First-principles data

HSE06 hybrid DFT gives a (100) film of Sc4FeCo3 (about 9 Å thick ({110} on the underlying cubic axes), with Ni for the outermost Co) an electron work function of 3.84 eV. HSE06 hybrid DFT predicts that a slab cut parallel to the (100) plane of TiPt5 (film thickness ~10 Å) has an electron work function of 5.11 eV. DFT (PBEsol) predicts that the (001) surface plane of TiIn (Pmma) (d_slab = 10.2 Å) has an electron work function of 4.74 eV. r2SCAN+D3(BJ) gives the (10-10) surface plane of Au3CuIn2Sn6 (P-3m1) (d_slab = 7.6 Å) an electron work function of 4.22 eV. SG4 gives a (110) film of MgHfZrAg (about 9 Å thick, with Au for the outermost Ag) an electron work function of 3.71 eV. DFT (PBEsol) predicts that the (10-10) surface plane of Y2RhGa3 (P6_3/mmc) (d_slab = 9.4 Å) has an electron work function of 3.12 eV. mBEEF predicts that the (101) surface plane of Ta5WRu4 (P4/mmm) (d_slab = 9.4 Å) has an electron work function of 4.33 eV. r2SCAN meta-GGA gives the (111) surface of PdIn2 (Fm-3m) (11.0 Å film) an electron work function of 4.04 eV.